Relaxed structures from a DFT study of Pt on S's site in free-standing monolayer 1T-HfS2

They can include metastable forms and reference structures, such as a clean host or a free molecule. Learned potentials proposed many of the starting structures, and made any amorphous part.

A slab (Hf36PtS71, charge -1, net moment 1 μB), relaxed in r2SCAN+rVV10:
108
Lattice="21.7999 0 0 -10.8999 18.8793 0 0 0 19" pbc="T T F"
S 1.843 1.029 7.976
S 19.957 1.03 7.979
S 0 4.227 7.972
S 3.671 4.218 8.039
S 18.126 4.218 8.039
S 5.465 1.054 8.072
S 9.088 1.055 8.11
S 12.71 1.055 8.111
S 16.332 1.053 8.074
S 7.28 4.205 8.11
S 10.9 4.204 8.121
S 14.519 4.204 8.11
S 9.088 7.347 8.139
S 12.711 7.347 8.139
S -1.833 7.356 8.068
S 1.832 7.356 8.069
S 5.463 7.351 8.112
S 16.335 7.351 8.11
S -3.644 10.493 8.11
S 0 10.495 8.088
S 3.643 10.492 8.112
S 7.273 10.487 8.128
S 10.899 10.485 8.143
S 14.525 10.487 8.126
S -5.455 13.626 8.115
S -1.821 13.634 8.109
S 1.82 13.633 8.11
S 5.453 13.627 8.118
S 9.083 13.619 8.122
S 12.715 13.619 8.12
S 10.898 16.737 8.051
S -7.266 16.762 8.078
S -3.632 16.779 8.092
S -0.001 16.785 8.108
S 3.63 16.778 8.093
S 7.264 16.761 8.08
Hf 0.002 0.021 9.408
Hf -1.805 3.139 9.393
Hf 1.801 3.137 9.395
Hf 3.633 0 9.476
Hf 7.266 0.001 9.533
Hf 10.899 0.001 9.55
Hf 14.531 0 9.534
Hf 18.164 0.001 9.477
Hf 5.444 3.147 9.518
Hf 16.352 3.147 9.521
Hf -3.63 6.291 9.52
Hf 0.001 6.297 9.466
Hf 3.632 6.289 9.521
Hf -1.817 9.442 9.529
Hf 1.816 9.441 9.53
Hf -0.001 12.588 9.543
Hf -5.451 15.732 9.537
Hf -1.817 15.733 9.544
Hf 1.815 15.733 9.545
Hf 5.449 15.733 9.539
Hf 9.086 15.739 9.532
Hf 12.712 15.736 9.528
Hf 9.081 3.148 9.559
Hf 12.716 3.148 9.559
Hf 7.266 6.294 9.562
Hf 10.9 6.294 9.579
Hf 14.534 6.294 9.562
Hf -5.451 9.439 9.559
Hf 5.449 9.44 9.562
Hf 9.082 9.44 9.583
Hf 12.716 9.44 9.582
Hf -7.268 12.587 9.567
Hf -3.634 12.587 9.551
Hf 3.633 12.587 9.554
Hf 7.267 12.588 9.568
Hf 10.898 12.586 9.572
S 3.586 2.102 10.907
S 18.214 2.102 10.909
S -1.793 5.204 10.903
S 1.791 5.204 10.904
S -0.001 8.365 10.945
S -9.107 17.871 10.913
S 9.106 17.873 10.915
Pt 0.001 2.101 10.992
S 7.247 2.096 10.981
S 10.899 2.095 10.996
S 14.551 2.096 10.983
S 5.431 5.235 10.971
S 9.075 5.241 11.005
S 12.724 5.241 11.005
S 16.368 5.235 10.971
S -3.621 8.377 10.98
S 3.619 8.377 10.982
S 7.258 8.386 11.009
S 10.9 8.39 11.028
S 14.542 8.386 11.007
S -5.445 11.538 10.998
S -1.815 11.53 10.979
S 1.813 11.53 10.98
S 5.444 11.539 11.001
S 9.082 11.545 11.013
S 12.717 11.545 11.013
S -7.273 14.701 10.989
S -3.638 14.689 10.983
S -0.002 14.685 10.992
S 3.635 14.689 10.985
S 7.27 14.702 10.991
S 10.9 14.704 10.983
S -5.473 17.845 10.951
S -1.824 17.834 10.98
S 1.821 17.834 10.981
S 5.471 17.846 10.953

A slab (Hf36PtS71, charge -2), relaxed in r2SCAN+rVV10:
108
Lattice="21.7999 0 0 -10.8999 18.8793 0 0 0 19" pbc="T T F"
S 1.844 1.033 7.98
S 19.953 1.033 7.979
S -0.001 4.229 7.979
S 3.669 4.217 8.035
S 18.129 4.217 8.032
S 10.9 16.74 8.036
S 5.465 1.054 8.071
S 9.088 1.054 8.104
S 12.709 1.054 8.105
S 16.332 1.053 8.07
S 7.277 4.203 8.104
S 10.899 4.202 8.105
S 14.519 4.203 8.102
S 5.461 7.349 8.102
S 9.085 7.344 8.124
S 12.713 7.344 8.125
S -1.83 7.357 8.069
S 1.828 7.356 8.07
S 16.336 7.351 8.102
S -3.641 10.492 8.105
S -0.001 10.493 8.078
S 3.638 10.492 8.103
S 7.271 10.486 8.103
S 10.899 10.486 8.124
S 14.527 10.486 8.104
S -5.452 13.629 8.103
S -1.821 13.634 8.1
S 1.819 13.634 8.099
S 5.45 13.629 8.103
S 9.082 13.622 8.103
S 12.715 13.623 8.104
S -7.264 16.765 8.071
S -3.631 16.78 8.077
S -0.001 16.787 8.1
S 3.628 16.78 8.078
S 7.261 16.765 8.071
Hf -0.001 0.015 9.405
Hf -1.806 3.141 9.403
Hf 1.803 3.14 9.405
Hf 3.635 -0.001 9.472
Hf 7.268 -0.001 9.53
Hf 10.899 0 9.542
Hf 14.53 -0.001 9.531
Hf 18.163 0 9.472
Hf 5.446 3.147 9.519
Hf 16.35 3.147 9.515
Hf -3.633 6.293 9.514
Hf -0.001 6.297 9.47
Hf 3.631 6.292 9.517
Hf -1.817 9.444 9.532
Hf 1.815 9.443 9.532
Hf -3.634 12.587 9.542
Hf -0.001 12.589 9.537
Hf 3.632 12.587 9.541
Hf -9.085 15.736 9.521
Hf -5.448 15.733 9.53
Hf -1.816 15.732 9.536
Hf 1.813 15.732 9.536
Hf 5.446 15.733 9.531
Hf 9.083 15.736 9.518
Hf 9.083 3.147 9.552
Hf 12.714 3.148 9.553
Hf 7.266 6.294 9.555
Hf 10.899 6.295 9.566
Hf 14.532 6.294 9.555
Hf -5.452 9.441 9.553
Hf 5.449 9.441 9.55
Hf 9.083 9.44 9.565
Hf 12.715 9.44 9.566
Hf -7.268 12.586 9.551
Hf 7.265 12.587 9.551
Hf 10.899 12.586 9.555
S 3.587 2.1 10.913
S 18.209 2.101 10.91
S -1.798 5.206 10.91
S 1.794 5.206 10.911
S -0.001 8.366 10.95
S -5.473 17.844 10.949
S 5.471 17.844 10.949
S -9.108 17.87 10.913
S 9.106 17.869 10.913
Pt -0.002 2.1 10.993
S 7.25 2.096 10.986
S 10.898 2.095 10.991
S 14.549 2.097 10.985
S 5.435 5.238 10.969
S 9.075 5.243 10.997
S 12.722 5.243 10.998
S 16.363 5.237 10.966
S -3.625 8.377 10.985
S 3.622 8.379 10.985
S 7.26 8.387 10.996
S 10.899 8.392 11.021
S 14.537 8.387 10.998
S -5.448 11.541 10.991
S -1.817 11.534 10.977
S 1.815 11.534 10.976
S 5.445 11.54 10.989
S 9.083 11.545 10.996
S 12.714 11.546 10.996
S -7.273 14.699 10.986
S -3.638 14.687 10.976
S -0.001 14.685 10.994
S 3.635 14.687 10.976
S 7.271 14.699 10.985
S 10.898 14.7 10.97
S -1.822 17.833 10.976
S 1.819 17.833 10.976

A slab (Hf36PtS71, charge +2), relaxed in HSE06:
108
Lattice="21.8967 0 0 -10.9484 18.9631 0 0 0 19" pbc="T T F"
S 3.774 4.286 7.947
S 1.81 1.04 8.026
S -0.019 4.208 8.027
S 18.041 4.329 7.968
S -1.856 7.401 8.041
S 10.945 16.619 7.967
S -7.291 16.815 8.04
S 5.51 1.07 8.055
S 9.143 1.066 8.103
S 12.786 1.059 8.136
S 7.309 4.223 8.116
S 10.938 4.219 8.131
S 14.552 4.226 8.127
S 1.857 7.397 8.055
S 5.487 7.378 8.116
S 9.113 7.368 8.139
S 12.741 7.373 8.126
S 16.356 7.411 8.073
S -3.669 10.543 8.062
S 3.67 10.545 8.103
S 7.298 10.523 8.132
S 10.931 10.507 8.126
S 14.57 10.519 8.087
S 0.01 10.554 8.057
S 9.111 13.649 8.127
S 12.772 13.619 8.072
S -5.477 13.674 8.062
S -1.811 13.703 8.067
S 1.843 13.709 8.102
S 5.485 13.703 8.136
S -3.627 16.855 8.057
S 0.021 16.865 8.102
S 3.669 16.867 8.146
S 16.443 1.041 8.176
S 7.299 16.88 8.176
S 20.164 1.106 8.301
Hf 2.039 3.284 9.198
Hf 19.862 3.49 9.287
Hf 11.129 18.617 9.285
Hf 0.008 6.394 9.431
Hf -7.232 18.933 9.429
Hf 5.558 3.15 9.546
Hf 3.682 6.398 9.547
Hf 18.153 6.462 9.499
Hf -1.825 9.522 9.465
Hf 1.822 9.517 9.495
Hf 16.393 9.519 9.52
Hf 3.645 12.644 9.546
Hf 14.616 12.597 9.52
Hf -3.635 12.65 9.488
Hf 0.005 12.659 9.51
Hf 12.848 15.65 9.498
Hf -5.439 15.781 9.464
Hf -1.807 15.798 9.51
Hf 1.826 15.803 9.548
Hf -3.621 18.942 9.494
Hf -0.001 18.957 9.546
Hf 14.567 -0.001 9.581
Hf 9.146 3.161 9.558
Hf 12.749 3.166 9.577
Hf 16.344 3.192 9.567
Hf 7.307 6.325 9.579
Hf 10.932 6.324 9.579
Hf 14.55 6.34 9.566
Hf 5.486 9.5 9.558
Hf 9.118 9.466 9.58
Hf 12.753 9.47 9.567
Hf 7.292 12.618 9.577
Hf 10.941 12.591 9.566
Hf 9.112 15.719 9.566
Hf 5.458 15.776 9.581
Hf 7.224 18.92 9.639
Pt 20.437 1.264 10.638
S 3.549 2.135 10.819
S 1.8 5.166 10.819
S -1.841 5.321 10.877
S -0.009 8.42 10.907
S -3.647 8.472 10.945
S -1.824 11.588 10.928
S -7.259 14.729 10.944
S -3.65 14.75 10.928
S -9.086 17.868 10.875
S -5.486 17.905 10.906
S 7.283 2.08 10.973
S 10.93 2.096 10.999
S 14.577 2.12 11.008
S 18.206 2.284 10.994
S 5.444 5.25 10.966
S 9.11 5.254 11.006
S 12.761 5.273 11.009
S 16.416 5.324 10.961
S 3.618 8.428 10.973
S 7.281 8.422 11.007
S 10.942 8.424 11.012
S 14.601 8.447 10.981
S -5.456 11.599 10.955
S 1.81 11.582 10.956
S 5.456 11.578 10.999
S 9.123 11.575 11.009
S 12.791 11.581 10.981
S -0.008 14.744 10.961
S 3.64 14.742 10.999
S 7.3 14.725 11.008
S 10.995 14.715 10.961
S 9.257 17.785 10.993
S -1.838 17.9 10.956
S 1.814 17.905 10.999
S 5.466 17.905 11.053

A slab (Hf36PtS71, charge +1, net moment 1 μB), relaxed in HSE06:
108
Lattice="21.8967 0 0 -10.9484 18.9631 0 0 0 19" pbc="T T F"
S 0.004 4.234 7.77
S 1.871 0.939 7.875
S 20.033 0.94 7.875
S -1.878 7.402 7.946
S 1.886 7.401 7.948
S 10.952 16.698 7.86
S 3.774 4.142 8.046
S 18.131 4.141 8.043
S 0.003 10.593 8.034
S 9.104 13.565 7.975
S 12.799 13.566 7.976
S 7.452 4.233 8.125
S 14.446 4.234 8.119
S 5.531 7.342 8.096
S 16.371 7.343 8.093
S 10.951 10.42 8.058
S 7.309 10.478 8.075
S 14.593 10.479 8.074
S -3.667 10.566 8.05
S 3.674 10.566 8.05
S -5.455 13.728 8.112
S 5.462 13.728 8.111
S -7.27 16.869 8.104
S 7.278 16.87 8.103
S 9.147 7.311 8.179
S 12.754 7.312 8.178
S -1.823 13.762 8.16
S 1.829 13.762 8.159
S 9.116 1.048 8.331
S 12.786 1.047 8.329
S 5.379 1.077 8.347
S 16.525 1.076 8.344
S 10.95 4.186 8.29
S -3.654 16.915 8.253
S 0.003 16.895 8.267
S 3.661 16.915 8.252
Hf -1.789 3.167 9.129
Hf 1.797 3.165 9.129
Hf 10.952 18.82 9.2
Hf 0.003 6.363 9.302
Hf 5.721 3.295 9.443
Hf 16.179 3.296 9.433
Hf -1.817 9.495 9.422
Hf 1.823 9.495 9.423
Hf 10.952 12.583 9.429
Hf 9.13 15.69 9.355
Hf 12.774 15.69 9.357
Hf -3.638 6.333 9.455
Hf 3.643 6.333 9.458
Hf -5.459 9.477 9.488
Hf 5.465 9.477 9.489
Hf 9.135 9.473 9.549
Hf 12.768 9.473 9.548
Hf -3.644 12.646 9.541
Hf 3.651 12.646 9.54
Hf 7.292 12.601 9.484
Hf 14.611 12.6 9.484
Hf 7.337 6.388 9.643
Hf 14.565 6.388 9.639
Hf 0.003 12.661 9.551
Hf -5.494 15.784 9.61
Hf 5.501 15.785 9.609
Hf -7.454 18.888 9.621
Hf 7.463 18.888 9.62
Hf 7.256 0.002 9.749
Hf 14.648 0.003 9.748
Hf 10.951 6.317 9.693
Hf -1.837 15.813 9.673
Hf 1.844 15.814 9.672
Hf 0.003 18.945 9.738
Hf 9.188 3.144 9.764
Hf 12.712 3.144 9.76
S -1.753 5.196 10.702
S 1.757 5.195 10.704
S 0.003 8.377 10.818
S 10.951 14.664 10.821
S -9.29 17.706 10.835
S 9.296 17.704 10.834
S 16.483 5.236 10.95
S -3.609 8.396 10.89
S 3.615 8.397 10.892
S -1.822 11.542 10.934
S 1.828 11.542 10.934
S -5.475 11.559 10.94
S 5.481 11.56 10.94
S 9.134 11.582 10.924
S 12.769 11.581 10.924
S -7.368 14.693 10.921
S 7.375 14.694 10.919
Pt 0.006 1.857 10.958
S 5.419 5.239 10.956
S 7.271 8.458 11.013
S 10.951 8.467 11.03
S 14.631 8.457 11.011
S -3.687 14.714 11.042
S 3.694 14.715 11.041
S 2.404 1.862 11.131
S 19.507 1.861 11.131
S 7.219 2.17 11.1
S 14.685 2.172 11.095
S 9.105 5.301 11.121
S 12.798 5.3 11.118
S 0.004 14.715 11.059
S -5.612 17.91 11.07
S 5.619 17.911 11.068
S 10.952 2.096 11.23
S -1.857 17.897 11.154
S 1.865 17.898 11.153

A slab (Hf36PtS71, charge +1, net moment 1 μB), relaxed in HSE06:
108
Lattice="21.8967 0 0 -10.9484 18.9631 0 0 0 19" pbc="T T F"
S 1.845 1.041 7.978
S 20.05 1.042 7.98
S -0.001 4.24 7.979
S 3.68 4.233 8.04
S 18.216 4.234 8.044
S 10.948 16.821 8.045
S 5.492 1.057 8.061
S 9.131 1.058 8.101
S 12.765 1.058 8.102
S 16.403 1.058 8.064
S 7.315 4.221 8.093
S 10.95 4.221 8.114
S 14.584 4.223 8.098
S -1.839 7.39 8.066
S 1.836 7.392 8.063
S 5.488 7.387 8.094
S 9.133 7.38 8.116
S 12.771 7.38 8.121
S 16.411 7.385 8.102
S -3.658 10.539 8.108
S -0.002 10.544 8.099
S 3.655 10.542 8.105
S 7.304 10.535 8.115
S 10.952 10.531 8.121
S 14.595 10.534 8.121
S -5.475 13.687 8.107
S -1.827 13.695 8.112
S 1.824 13.695 8.112
S 5.472 13.688 8.105
S 9.123 13.68 8.099
S 12.775 13.682 8.102
S -7.295 16.838 8.065
S 7.291 16.838 8.064
S -3.644 16.852 8.096
S -0.001 16.857 8.11
S 3.641 16.852 8.097
Hf -0.001 0.026 9.407
Hf -1.804 3.149 9.406
Hf 1.802 3.149 9.404
Hf 3.647 0.003 9.462
Hf 7.296 0.004 9.521
Hf 10.947 0.003 9.542
Hf 14.598 0.002 9.523
Hf 18.248 0.002 9.465
Hf 5.464 3.164 9.499
Hf 9.119 3.163 9.54
Hf 12.773 3.161 9.543
Hf 16.429 3.161 9.503
Hf 0.001 6.319 9.463
Hf 3.646 6.314 9.5
Hf 7.296 6.321 9.532
Hf 14.598 6.319 9.543
Hf 18.25 6.312 9.507
Hf -5.475 9.479 9.55
Hf -1.826 9.479 9.527
Hf 1.826 9.48 9.525
Hf 5.473 9.479 9.542
Hf -3.652 12.642 9.547
Hf 0 12.642 9.544
Hf 3.651 12.641 9.547
Hf 7.299 12.644 9.544
Hf 10.945 12.645 9.542
Hf 14.593 12.645 9.549
Hf -5.478 15.805 9.524
Hf -1.826 15.804 9.542
Hf 1.825 15.804 9.543
Hf 5.475 15.804 9.525
Hf 9.125 15.811 9.504
Hf 12.764 15.811 9.507
Hf 10.947 6.321 9.554
Hf 9.121 9.483 9.554
Hf 12.771 9.482 9.56
S 3.61 2.108 10.893
S 18.283 2.108 10.894
S -1.805 5.233 10.897
S 1.805 5.236 10.892
S 5.458 5.26 10.947
S -0.002 8.403 10.937
S -9.145 17.947 10.897
S -5.497 17.924 10.935
S 5.491 17.922 10.936
S 9.141 17.942 10.894
Pt 0 2.109 11.022
S 7.28 2.109 10.953
S 10.945 2.108 10.976
S 14.611 2.108 10.956
S 9.115 5.267 10.978
S 12.776 5.265 10.983
S 16.436 5.257 10.954
S -3.643 8.412 10.961
S 3.641 8.413 10.955
S 7.293 8.423 10.979
S 10.945 8.428 10.992
S 14.6 8.423 10.987
S -5.477 11.589 10.983
S -1.828 11.58 10.973
S 1.821 11.579 10.973
S 5.473 11.587 10.978
S 9.122 11.594 10.983
S 12.769 11.595 10.986
S -0.005 14.75 10.977
S -7.31 14.766 10.96
S -3.66 14.755 10.971
S 3.653 14.754 10.972
S 7.305 14.763 10.957
S 10.945 14.768 10.954
S -1.836 17.915 10.969
S 1.828 17.915 10.97

A slab (Hf36PtS71), relaxed in HSE06:
108
Lattice="21.8967 0 0 -10.9484 18.9631 0 0 0 19" pbc="T T F"
S 0.001 4.24 7.784
S 1.864 0.936 7.888
S 20.034 0.937 7.897
S 10.95 16.707 7.869
S 3.768 4.139 8.046
S -1.878 7.401 7.953
S 1.882 7.403 7.95
S 10.951 10.429 8.02
S 14.6 10.483 8.05
S -3.661 10.567 8.038
S 0.003 10.595 8.035
S 3.667 10.569 8.04
S 9.1 13.576 7.967
S 12.801 13.575 7.964
S 18.133 4.136 8.06
S 7.446 4.228 8.08
S 14.457 4.227 8.091
S 5.517 7.346 8.074
S 9.144 7.314 8.136
S 12.758 7.313 8.138
S 16.385 7.344 8.077
S 7.302 10.485 8.052
S -5.452 13.73 8.101
S 5.458 13.733 8.108
S -7.274 16.872 8.096
S 7.279 16.876 8.107
S -1.82 13.761 8.156
S 1.827 13.762 8.16
S -3.653 16.912 8.238
S 3.661 16.914 8.248
S 9.117 1.04 8.306
S 12.789 1.04 8.313
S 5.379 1.074 8.334
S 10.952 4.183 8.253
S 0.005 16.892 8.253
S 16.525 1.076 8.352
Hf 1.792 3.165 9.144
Hf -1.784 3.166 9.154
Hf 10.952 18.826 9.231
Hf 0.003 6.372 9.313
Hf 5.723 3.296 9.423
Hf 16.176 3.298 9.44
Hf -1.816 9.496 9.425
Hf 1.822 9.496 9.426
Hf 10.951 12.58 9.411
Hf 9.13 15.695 9.364
Hf 12.773 15.695 9.36
Hf -3.64 6.332 9.461
Hf 3.645 6.332 9.455
Hf -5.461 9.477 9.473
Hf 5.467 9.477 9.473
Hf 9.133 9.47 9.513
Hf 12.768 9.471 9.512
Hf -3.644 12.649 9.535
Hf 3.65 12.649 9.539
Hf 7.291 12.604 9.471
Hf 14.612 12.604 9.466
Hf 10.95 6.316 9.646
Hf 7.339 6.383 9.605
Hf 14.562 6.384 9.61
Hf 0.003 12.663 9.553
Hf -5.494 15.79 9.601
Hf 5.5 15.79 9.612
Hf -7.452 18.893 9.623
Hf 7.462 18.893 9.637
Hf 7.256 0.004 9.735
Hf 14.647 0.004 9.748
Hf 9.186 3.146 9.727
Hf 12.712 3.146 9.732
Hf -1.837 15.817 9.666
Hf 1.842 15.818 9.671
Hf 0.002 18.952 9.722
S -1.754 5.203 10.715
S 1.762 5.2 10.71
S 0.003 8.385 10.835
S 10.953 14.656 10.821
S -9.279 17.702 10.848
S 5.431 5.241 10.939
S 16.469 5.247 10.949
S -3.618 8.401 10.89
S 3.624 8.398 10.887
S -1.825 11.546 10.934
S 1.829 11.546 10.936
S -5.478 11.559 10.926
S 5.484 11.557 10.93
S 9.136 11.575 10.901
S 12.768 11.576 10.899
S -7.364 14.688 10.916
S 7.372 14.687 10.922
S 9.291 17.699 10.854
Pt 0.012 1.866 10.97
S 7.279 8.452 10.989
S 10.951 8.463 10.991
S 14.623 8.455 10.99
S -3.688 14.717 11.041
S 3.692 14.715 11.048
S 2.413 1.858 11.147
S 7.227 2.172 11.078
S 14.667 2.173 11.091
S 9.111 5.305 11.083
S 12.788 5.307 11.086
S 0.001 14.72 11.061
S -5.602 17.912 11.063
S -1.857 17.905 11.142
S 1.858 17.904 11.148
S 5.609 17.912 11.076
S 19.512 1.855 11.159
S 10.948 2.108 11.216

A slab (Hf36PtS71, charge +2), relaxed in rev-vdW-DF2:
108
Lattice="21.7761 0 0 -10.888 18.8586 0 0 0 19" pbc="T T F"
S 0.001 4.226 7.723
S 1.862 0.935 7.845
S 19.915 0.936 7.843
S -1.878 7.372 7.923
S 1.879 7.371 7.924
S 10.889 16.599 7.853
S 3.753 4.141 8.001
S 18.023 4.141 8
S -3.663 10.512 8.05
S 0 10.54 8.017
S 3.663 10.511 8.048
S 9.056 13.479 7.991
S 12.72 13.48 7.992
S 5.522 7.302 8.113
S 16.254 7.304 8.112
S 10.888 10.346 8.105
S 7.281 10.415 8.101
S 14.496 10.416 8.102
S -5.438 13.652 8.116
S -1.821 13.69 8.149
S 1.82 13.69 8.148
S 5.438 13.651 8.112
S -7.232 16.766 8.095
S 7.233 16.767 8.092
S 7.422 4.214 8.172
S 14.355 4.214 8.17
S 9.1 7.258 8.242
S 12.675 7.258 8.241
S -3.639 16.823 8.245
S 3.638 16.823 8.242
S 5.357 1.062 8.315
S 12.707 1.064 8.349
S 16.42 1.065 8.313
S -0.001 16.805 8.261
S 9.068 1.064 8.351
S 10.888 4.156 8.355
Hf -1.785 3.157 9.085
Hf 1.786 3.156 9.088
Hf 10.888 18.722 9.187
Hf 0.001 6.328 9.284
Hf 5.658 3.271 9.438
Hf 16.117 3.272 9.438
Hf -1.808 9.448 9.421
Hf 1.808 9.448 9.421
Hf 9.076 15.609 9.367
Hf 12.7 15.611 9.369
Hf -3.611 6.312 9.458
Hf 3.612 6.311 9.46
Hf -5.428 9.435 9.516
Hf 5.428 9.434 9.516
Hf 7.252 12.531 9.519
Hf 10.888 12.528 9.468
Hf 14.524 12.532 9.521
Hf 9.083 9.43 9.611
Hf 12.692 9.43 9.611
Hf -3.627 12.575 9.553
Hf 0 12.593 9.552
Hf 3.627 12.574 9.55
Hf -5.47 15.687 9.626
Hf 5.469 15.686 9.622
Hf -7.406 18.784 9.607
Hf 7.408 18.783 9.604
Hf 7.28 6.365 9.711
Hf 14.497 6.366 9.709
Hf -1.833 15.719 9.681
Hf 1.833 15.719 9.68
Hf 0 18.819 9.749
Hf -3.678 18.85 9.748
Hf 3.678 18.85 9.744
Hf 9.124 3.121 9.84
Hf 12.651 3.121 9.838
Hf 10.888 6.288 9.784
S -1.739 5.163 10.703
S 1.738 5.163 10.704
S 0 8.327 10.821
S 9.244 17.621 10.849
Pt 0.003 1.872 10.931
S -3.577 8.351 10.917
S 3.577 8.352 10.917
S 10.887 14.595 10.863
S -9.245 17.622 10.851
S 5.354 5.192 10.984
S 16.422 5.193 10.983
S -5.44 11.501 10.984
S -1.811 11.477 10.954
S 1.812 11.478 10.953
S 5.44 11.502 10.982
S 9.077 11.528 10.988
S 12.698 11.528 10.989
S -7.333 14.625 10.959
S 7.332 14.626 10.955
S 2.425 1.877 11.111
S 19.357 1.876 11.109
S 7.137 2.159 11.133
S 14.639 2.158 11.131
S 7.21 8.422 11.077
S 10.888 8.428 11.12
S 14.566 8.421 11.076
S -3.669 14.635 11.067
S 0.001 14.632 11.078
S 3.67 14.636 11.064
S -5.592 17.819 11.088
S 5.592 17.819 11.084
S 9.035 5.266 11.203
S 12.742 5.266 11.202
S -1.855 17.794 11.178
S 1.857 17.794 11.176
S 10.889 2.065 11.277

A slab (Hf36PtS71), relaxed in rev-vdW-DF2:
108
Lattice="21.7761 0 0 -10.888 18.8586 0 0 0 19" pbc="T T F"
S 1.837 1.035 7.976
S 19.939 1.036 7.976
S 0 4.218 7.976
S 3.664 4.212 8.046
S 18.112 4.212 8.045
S 10.888 16.724 8.045
S 5.461 1.056 8.062
S 9.079 1.056 8.095
S 12.697 1.056 8.095
S 16.314 1.057 8.062
S 7.271 4.199 8.1
S 10.888 4.198 8.113
S 14.505 4.199 8.1
S -1.83 7.345 8.063
S 1.83 7.345 8.063
S 5.456 7.341 8.1
S 9.078 7.337 8.119
S 12.698 7.337 8.119
S 16.319 7.341 8.1
S -3.639 10.478 8.095
S 0 10.48 8.084
S 3.639 10.478 8.095
S 7.264 10.474 8.112
S 10.888 10.472 8.119
S 14.512 10.474 8.113
S -5.448 13.612 8.095
S -1.817 13.619 8.091
S 1.817 13.619 8.091
S 5.448 13.612 8.095
S 9.074 13.606 8.099
S 12.703 13.606 8.099
S -7.257 16.745 8.062
S 7.257 16.745 8.062
S -3.627 16.762 8.083
S 0 16.767 8.091
S 3.627 16.762 8.083
Hf 0.001 0.017 9.412
Hf -1.802 3.136 9.412
Hf 1.8 3.135 9.411
Hf 3.631 -0.001 9.477
Hf 7.259 0.001 9.53
Hf 10.888 0.002 9.545
Hf 14.518 0.001 9.53
Hf 18.146 0.001 9.476
Hf 5.438 3.143 9.526
Hf 16.336 3.145 9.526
Hf -3.626 6.282 9.526
Hf 0.001 6.288 9.477
Hf 3.628 6.282 9.527
Hf -1.815 9.429 9.531
Hf 1.815 9.43 9.53
Hf -3.63 12.572 9.545
Hf 0 12.573 9.537
Hf 3.631 12.572 9.545
Hf -9.077 15.72 9.524
Hf -5.445 15.715 9.53
Hf -1.815 15.716 9.537
Hf 1.815 15.716 9.537
Hf 5.445 15.716 9.53
Hf 9.076 15.721 9.526
Hf 9.071 3.145 9.556
Hf 12.703 3.144 9.557
Hf 7.259 6.286 9.559
Hf 10.888 6.286 9.571
Hf 14.518 6.287 9.56
Hf -5.444 9.428 9.556
Hf 5.444 9.429 9.556
Hf 9.073 9.43 9.571
Hf 12.703 9.43 9.571
Hf -7.26 12.574 9.557
Hf 7.26 12.574 9.555
Hf 10.887 12.573 9.558
S 3.588 2.095 10.927
S 18.188 2.095 10.926
S -1.793 5.204 10.927
S 1.793 5.204 10.927
S -9.093 17.847 10.926
S 9.093 17.848 10.926
Pt 0 2.096 11.024
S 7.244 2.091 10.986
S 10.888 2.091 11.002
S 14.532 2.092 10.987
S 5.429 5.23 10.987
S 9.068 5.235 11.013
S 12.707 5.235 11.013
S 16.347 5.23 10.987
S -3.618 8.372 10.987
S 0 8.36 10.961
S 3.618 8.372 10.987
S 7.253 8.38 11.013
S 10.888 8.382 11.021
S 14.523 8.38 11.013
S -5.44 11.528 11.002
S -1.812 11.52 10.987
S 1.812 11.52 10.987
S 5.44 11.528 11.002
S 9.072 11.532 11.012
S 12.703 11.532 11.013
S -7.262 14.684 10.986
S -3.632 14.674 10.986
S 0 14.669 10.986
S 3.633 14.674 10.986
S 7.262 14.683 10.986
S 10.888 14.686 10.986
S -5.463 17.822 10.96
S -1.821 17.812 10.986
S 1.821 17.812 10.986
S 5.463 17.823 10.96
